{"compound": "baddeleyite (zirconia)", "system": "Zr_i, M_tot = 0 μ_B at q = +4, M_tot = 1 μ_B at q = +3", "method": "DFT (r2SCAN)", "remark": "this method missed its lab check", "transition level (4+/3+) above E_v [eV]": 2.19, "transition level (4+/3+) below E_c [eV]": 1.96}
{"compound": "free-standing (001) slab of polar orthorhombic (Pca21) ZrO2 with 6 cation layers", "system": "c polar, 53 Å² 1×2 cell, 2 × (OH⁻ on the P+ surface, H⁺ on the P− surface), 1 Ca replacing Zr in the outermost cation layer at P−, 1 oxygen vacancy per cell", "method": "PBEsol on r²SCAN+rVV10 geometries", "remark": "not checked against measurements; includes a lasting rearrangement of the host", "solution energy per calcium atom from rock-salt CaO, releasing monoclinic ZrO2 [eV per Ca]": -0.880}
{"compound": "cuprite cuprous oxide", "system": "Zn_Cu, M_tot = 0 μ_B at q = +1, M_tot = 1 μ_B at q = 0", "method": "HISS", "remark": "other motions may carry the capture; such barriers missed their lab check, and real ones can be far lower", "ΔE_b for e⁻ capture (Marcus), initial charge state +1 [eV]": 0.14}
{"compound": "RhAl (rhodium aluminide)", "space_group": "Pm-3m", "system": "Au_Al", "method": "PBEsol on r²SCAN geometries", "remark": "not checked against measurements", "Au impurity formation energy, referenced to bulk Au and bulk Al [eV]": 2.35}
{"compound": "the gas-phase dissociative ionization e⁻ + Co(CO)2(NO)(NMe3) → Co(CO)2(NO)⁺ + NMe3 + 2 e⁻", "method": "r²SCAN-D4//ωB97X-D3(BJ)", "remark": "not checked against measurements", "0 K thermochemical threshold energy [eV]": 9.39}
{"compound": "AlAs (aluminum arsenide)", "system": "Al_As, M_tot = 0 μ_B at q = +4, M_tot = 1 μ_B at q = +3", "method": "hybrid DFT (HSE06)", "remark": "one charge is never the lowest (negative U); from an extrapolated curve; such barriers missed their lab check, and real ones can be far lower", "classical electron-capture energy barrier from the crossing of the configuration-coordinate curves, initial charge +4 [eV]": 1.45}
{"compound": "clean C(100)-(2×1) surface of diamond, with symmetric dimers, after uptake of 11.9 Cl atoms/nm²", "system": "surface unit cell of 1.01 nm²", "method": "HSE06//r²SCAN+rVV10", "remark": "r2SCAN+rVV10 missed its lab check on level shifts; r2SCAN+rVV10's magnetism here may be an artefact", "ΔE_vac vs. the unmodified surface (referenced to the potential deep in the slab) [eV]": 0.02}
{"compound": "GaAs (gallium arsenide)", "space_group": "F-43m", "system": "vacancy on the As sublattice at the Ga core of the vacancy-type Frank partial, (111) stacking fault bounded by a 1/3⟨111⟩ partial running along ⟨110⟩, minimum-energy core found, linear defect density 1 per 16.0 Å", "method": "DFT (r2SCAN)", "remark": "this method missed its lab check in Si; includes the potential of a charged line, which depends on the cell; may include the metastable core's own relaxation", "E_b to the dislocation (E_b > 0 attractive), E_F − E_VBM = 0.09 eV [eV]": 1.30, "E_b to the dislocation (E_b > 0 attractive), E_F − E_VBM = 0.85 eV [eV]": 2.18}
{"compound": "Ge(001) surface with a 2×1 surface unit cell and H termination", "system": "reaction SiHCl3(g) + H* → SiHCl2* + HCl(g) (exchange with a surface group; the two bonds swap partners) at a surface Ge atom, surface cell area 2.56 nm²", "method": "transition-state theory on ωB97M-V//r²SCAN+rVV10", "remark": "not checked against measurements", "log10 of the rate in s⁻¹ per unoccupied site for gas-phase reactant at 1 Torr crossing the barrier at 300 °C": -12.1, "log10 of the rate in s⁻¹ per unoccupied site for gas-phase reactant at 1 Torr crossing the barrier at 400 °C": -9.9, "log10 of the rate in s⁻¹ per unoccupied site for gas-phase reactant at 1 Torr crossing the barrier at 500 °C": -8.3, "log10 k (s⁻¹) for barrier crossing from the adsorbed state, 300 °C": -4.1, "log10 k (s⁻¹) for barrier crossing from the adsorbed state, 400 °C": -1.6, "log10 k (s⁻¹) for barrier crossing from the adsorbed state, 500 °C": 0.3}
{"compound": "step in which adsorbed Co(CH2CHCH2)(CO)3 and adsorbed O react to give adsorbed Co(CH2CHCH2)(CO)2 and adsorbed CO2 on Co(0001)", "method": "optB88-vdW//rev-vdW-DF2", "remark": "the same calculation in rev-vdW-DF2 missed its lab check; a ligand is bound by another atom than usual; the saddle is only one stage's, and another may be higher; DFT didn't follow the whole path", "energy barrier measured from the isolated adsorbed reactants [eV]": 1.43}
{"compound": "HfSi2 (hafnium disilicide)", "space_group": "Cmcm", "system": "freestanding (110) thin film (t = 0.83 nm), 14 atomic layers, symmetric Si termination, as-cut d_12 = 0.38 Å to the subsurface Si layer, T = 300 K, I ∥ [1-10]", "method": "DFT (r2SCAN)", "remark": "not checked against measurements", "ballistic conductance per unit width for a Fermi level shift of -0.2 eV [G₀/nm]": 4.13, "ballistic conductance per unit width for a Fermi level shift of -0.1 eV [G₀/nm]": 3.69, "ballistic conductance per unit width for a Fermi level shift of +0.1 eV [G₀/nm]": 2.20, "ballistic conductance per unit width for a Fermi level shift of +0.2 eV [G₀/nm]": 2.32}
{"compound": "O vacancy with added N near the interface of SiO2 on the (001) surface of Si (model 3)", "system": "1.8 Å into the a-SiO2 from interface 1", "method": "hybrid DFT (HSE06)", "remark": "one site in one model; includes a wider rearrangement of the stack; the defect moves or rebonds away from this site; its depth differs with its charge; this method missed its lab check", "thermodynamic transition level ε(+1/0) relative to the Si valence band maximum [eV]": 0.49, "thermodynamic transition level ε(0/-1) relative to the Si valence band maximum [eV]": 1.08}